{"compound": "TaVC2", "space_group": "R-3m", "method": "DFT-r2SCAN", "mean atomic volume [Å³/atom]": 10}